Calculated properties

Crystal	Space group	Case	Theory	Remark	Result
the aqueous cleavage of the Si-N bond of SiF3-NHSiH3 (a cluster model of silicon nitride) by OH⁻	-	3 further explicit waters, etchant at 1 mol/L, associative path	ωB97M-V/SMD//B3LYP-D4	this method missed its lab check; ωB97M-V's Si-N barriers are far below those from measured etch rates	gas-phase electronic term ΔE‡_gas of the Gibbs energy of activation at 25 °C 100.4 kJ mol⁻¹; continuum solvation contribution to the Gibbs energy of activation at 25 °C -21.5 kJ mol⁻¹; zero-point vibrational energy (ZPVE) contribution to the Gibbs energy of activation at 25 °C -14.8 kJ mol⁻¹; thermal enthalpy contribution to ΔG‡ at 25 °C -1.3 kJ mol⁻¹; entropic component of the activation free energy (−TΔS, 25 °C) 1.6 kJ mol⁻¹
diamond (C)	-	substitutional Al atom neighboring a substitutional B atom, in its lowest form at each charge	DFT-HSE06	-	lowest eigenvalue of the elastic dipole tensor in charge state +1, with the Fermi level at the VBM (positive for lattice expansion) 21.3 eV; intermediate principal value of the elastic dipole tensor (positive = expansive) for charge state +1, Fermi level at the VBM 30.8 eV; P<sub>max</sub>(q = +1, E<sub>F</sub> = E<sub>VBM</sub>), largest eigenvalue of the elastic dipole tensor (positive = expansion) 39.2 eV
the reaction cyclo[C(CH)CCHCHCH]* → cyclo[C(CH)CCCHCH]* + H* on Si-terminated IrSi(011) (axes b < a < c)	-	-	rev-vdW-DF2	-	C–H distance in the transition state, breaking bond 1.63 Å; magnitude of the TS imaginary frequency with the slab atoms held fixed 1095 cm-1; net QTAIM charge on the adsorbate in the transition state -1.41 e; ZPE(TS) − ZPE(reactant state) -0.20 eV
the gas-phase protolysis Al(C2H5)3 + HCOOH → Al(C2H5)2(HCOO) + C2H6	-	-	ωB97X-D3(BJ)	-	Δ<sub>r</sub>S(298 K, 1 bar) -36.0 J/(mol K); change in zero-point energy on reaction 5.1 kJ mol⁻¹
polar o-Hf<sub>0.5</sub>Zr<sub>0.5</sub>O<sub>2</sub> co-doped on the cation sublattice with In (12.5%) and Ta (12.5%)	-	stress-free, one quasi-random Hf12Zr12In4Ta4O64 cell, uniform polarization reversal with the polar and spacer layers swapping roles	DFT-PBEsol	the same calculation in r2SCAN+rVV10 missed its lab check; real films switch at far lower fields	intrinsic E<sub>c</sub> from the steepest slope of the path (forward) 11.5 MV/cm; E<sub>c</sub> (intrinsic, max. path slope, backward) 11.3 MV/cm
a-InGaZnO<sub>4</sub>	-	Zn atom (neighbours O at 1.89, 1.96 and 2.11 Å; H at 1.59 Å; nearest metal Ga at 2.92 Å; 1.59 Å from the defect) at interstitial H (charge -1; as H on metal; nearest metals Zn at 1.6 Å, In at 1.9 Å, Zn at 2.6 Å, Ga at 3.0 Å and In at 3.3 Å)	DFT-r2SCAN	not checked against measurements; a learned potential made the glass; usually not the lowest form at this charge; without the cell's charged background, about 0.2 eV higher per unit of positive charge; with the core hole its sign may differ	initial-state Zn 1s core-level shift (CLS) from the mean Zn binding energy in the defect-free film 0.38 eV; Zn 1s BE shift (initial state only, same atom, defective minus pristine) 0.86 eV
amorphous InGaZnO_x (In/Ga/Zn molar ratio 1/3/2)	-	O atom (bonded to 2 In, 1 Ga and 1 Zn at 1.89 to 2.30 Å), defect-free, quenched sample 4	LAK on r2SCAN geometries	such values missed their lab check; a learned potential made the glass; the sign means little, as η is near 1	C_Q(¹⁷O) -2.28 MHz
α-BeO	-	O vacancy defect, in its lowest form at each charge	DFT-HSE06	not checked against measurements	relaxation volume (charge state +1, electron reservoir at the VBM) 1.7 Å^3; relaxation volume for q = +1, E<sub>F</sub> at the CBM 9.7 Å^3; linear strain dependence of the formation energy under in-plane biaxial tension on (001), defect charge +1, Fermi level pinned at the valence band edge 13 meV/%; dE_f/dε (uniaxial stress ∥ [100], tensile ε > 0, q = +1, E<sub>F</sub> = E<sub>VBM</sub>) 5 meV/%
Ti2Cu	I4/mmm	r2SCAN structure	DFT-r2SCAN	-	areal ballistic conductance for transport normal to the (001) plane 0.369 ×10¹⁵ S/m²; areal ballistic conductance for transport normal to the (100) plane 0.479 ×10¹⁵ S/m²; areal ballistic conductance for transport normal to the (110) plane 0.475 ×10¹⁵ S/m²; areal ballistic conductance for transport normal to the (101) plane 0.471 ×10¹⁵ S/m²; areal ballistic conductance for transport normal to the (111) plane 0.472 ×10¹⁵ S/m²
Cu	Fm-3m	interstitial Ar diffusion, at rest Ar takes a site of Cu and pushes that atom out, under 1 bar of Ar, as if the solution stayed dilute and no compound formed	PBEsol + harmonic transition-state theory on rescaled r2SCAN geometries and vibrations	not checked against measurements; the small cell strains the interstitial, raising its energy; the small cell strains the saddle, raising its energy; reaching this path from the most stable site may cost more	log₁₀ of the permeability Φ (atoms m⁻¹ s⁻¹) at 100 °C -112.4; log₁₀ of the permeability Φ (atoms m⁻¹ s⁻¹) at 400 °C -55.3; log₁₀ of the permeability Φ (atoms m⁻¹ s⁻¹) at 800 °C -28.7
the aqueous conversion of [MoO2(C2H4NO2)(OH)(H2O)] (distorted octahedral, singlet, ligand bound by 1 amine N and 1 carboxyl O) to [MoO3(C2H5NO2)] (tetrahedral, singlet, ligand bound by 1 carboxyl O, protonated at amine N)	-	balanced by liquid water; ligand, in any protonation state: glycinate	r2SCAN-D4/SMD//B3LYP-D4 with no outer waters	not checked against measurements	standard Gibbs energy change at 25 °C 1.4 kJ mol⁻¹
CH<sub>3</sub>C(CH<sub>2</sub>)(O)C(CH)CH<sub>2</sub>* dissociation to CH<sub>3</sub>C(CH)(O)C(CH)CH<sub>2</sub>* + H* at the (10-11) surface of ruthenium	-	-	RPBE//rev-vdW-DF2	not checked against measurements	reaction energy E<sub>rxn</sub>, non-interacting separate adsorbates 0.14 eV
hydroxylated m-ZrO<sub>2</sub>(-111) with 4.5 bridging OH/nm²	-	band of the bend of OH bonded to Hf and Zr (the 2nd highest in wavenumber of 3 such; one mode per cell) at the reacting site after the step O-H* + HfCl4 → O-HfCl3* + HCl, 1.3 nm² cell	r2SCAN+rVV10	the product may have lower forms; less sure, as it couples to atoms that were held	fraction of the band's vibrational character from the assigned motion 51 %
low-cristobalite SiO<sub>2</sub> (101) facet terminated by single silanols at 4.9/nm²	-	C atom (in C3H7Cl3MoO; bonded to 3 H and C; one of 2 alike) of the adsorbed product of the step O-MoCl4* + iPrOH → O-MoCl3(OiPr)* + HCl (earlier: MoCl5 binds at O-H and loses Cl as HCl), coverage 0.61 per nm²	PBEsol ΔSCF on r2SCAN+rVV10 geometries	its lab check passed, but had no case like this; the product may have lower forms	C 1s binding energy (referenced to the vacuum level of the adsorbate-free surface, calibrated to one measured line) 290.44 eV
c-In<sub>2</sub>O<sub>3</sub>	-	C interstitial	DFT-r2SCAN	-	Bader charge of the C atom in charge state +4 2.30 e; Bader charge of the C atom in charge state +2 1.23 e
Ne + Lu system (two neutral atoms in free space)	-	lowest electronic state found, spin-unrestricted	scalar-relativistic LDA	unlike r2SCAN's	net number of unpaired spins at a separation of 0.7 Å 3; net number of unpaired spins at a separation of 0.8 Å 3
gas-phase reaction Ru(allyl)2(cod) + H2 → Ru(allyl)H(cod) + propene	-	cod: 1,5-cyclooctadiene	PBE0-D3(BJ)	not checked against measurements; oxidative addition wasn't searched	Δ‡H (one step, 298 K, from separated reactants) 104.3 kJ mol⁻¹; ΔS<sub>act</sub> at 298 K, 1 bar (one step, reactants at infinite separation) -93 J/(mol K)
amorphous InGaZnO_x (In/Ga/Zn molar ratio 2/1/2)	-	O atom (bonded to 2 In and 1 Zn; 3.95 Å from the defect) at an O vacancy (charge +2; the missing O was bonded to 2 In and 1 Zn; nearest metals In at 2.3 Å, In at 2.4 Å, Zn at 2.8 Å, In at 2.8 Å and In at 3.1 Å)	HSE06 on r2SCAN geometries	such values missed their lab check; a learned potential made the glass	C_Q(¹⁷O) 4.12 MHz
LaOs2B2	Fddd	r2SCAN structure, axes a < b < c	DFT-HSE06	-	resistivity–mean free path product for transport along a, constant-λ approximation 57.9 ×10⁻¹⁶ Ω m²; resistivity–mean free path product for transport along b, constant-λ approximation 20.3 ×10⁻¹⁶ Ω m²; c-axis ρ₀λ figure of merit in the constant-mean-free-path approximation 25.1 ×10⁻¹⁶ Ω m²; resistivity times electron mean free path (same λ for all states, from the directional mean of the conductivity) 28.2 ×10⁻¹⁶ Ω m²
Σ5 (310)[001] symmetric tilt grain boundary in bcc Ta	-	-	PBEsol + Landauer transport	the same calculation in r2SCAN missed its lab check	specific resistance 1.22 fΩ m²; mean reflection coefficient for electrons 68.8 %; conductance per area from the Landauer formula 0.5640 ×10¹⁵ S/m²
carbon substituting for oxygen near the interface of amorphous Al<sub>2</sub>O<sub>3</sub> on amorphous InGaZnO<sub>4</sub>	-	1.2 Å into the amorphous InGaZnO4 from interface 1	DFT-HSE06	one site in one model; one charge is only metastable; its depth differs with its charge; this method missed its lab check	(-1/-2) charge transition level above the VBM of amorphous InGaZnO<sub>4</sub> 3.72 eV
GaN	-	Ga-on-N antisite defect, charge +2, spin 1, about C3v symmetry, nucleus: N with 4 Ga at 1.92 to 1.95 Å, 6.41 Å from the atom with the most spin, mean of 6 alike	r2SCAN on HSE06 geometries	the sign means little, as η is near 1	¹⁴N nuclear quadrupole coupling constant -0.16 MHz
Lu/Ta co-doped orthorhombic Pbcn HfO<sub>2</sub> with 3.12% Lu and 3.12% Ta on the cation sites	-	stress-free, one quasi-random Hf30LuTaO64 cell	r2SCAN+rVV10	-	crystal volume per cation-sublattice site 36.48 Å^3
the gas-phase reaction Rh(MeCp)(chd) → Rh(cyclo[CH2CHCHCHCHCH])(MeCp) + H	-	chd: 1,3-cyclohexadiene	r2SCAN+rVV10//PBE0-D3(BJ)	not checked against measurements	enthalpy change for the reaction at 298 K 331.7 kJ mol⁻¹